Computed values

PBE run on In2GaAl2P5 (Cm), (010) surface, 4.0 Å film finished: surface formation energy = 0.56 J/m2
SevenNet-l3i5+D3(BJ) (machine-learned potential) run on AlGa3N4 (P-43m) finished: average volume per atom = 11.2 Å³/atom
LDA run on gallium monosulfide (GaS) (#166), two-dimensional crystal, 1-layer-thick film finished: conduction band minimum below the vacuum level = 4.14 eV
PBEsol run on rock-salt scandium(III) nitride finished: unit cell dimension a = 4.465 Å, volumetric mass density = 4.400 g cm⁻³, mean NN distance = 2.233 Å, shortest interatomic distance = 2.233 Å; vs measured: a = 4.502 Å (rocksalt), density = 4.21 g/cm³ (B1)
r2SCAN+rVV10 run on GeO (P4/nmm), sheet, 3 layers finished: ionization energy = 5.09 eV
optB86b-vdW run on monoclinic CoGe (C2/m), (100) surface, 11.6 Å film finished: WF = 4.65 eV
PBEsol run on RbSmTe2 (R-3m), (11-20) surface, 4.6 Å film finished: mean NN distance = 3.158 Å, slab thickness between the outermost nuclei = 2.614 Å, shortest interatomic distance = 3.002 Å
PBE run on bct elemental tin (#139), (100) facet, t_film = 9.9 Å (remark: doubtful: it includes the strain energy of another functional's geometry) finished: surface formation energy = 0.38 J/m2; vs measured: Sn (I41/amd): mean surface energy = 0.685 J/m² (at the melting point)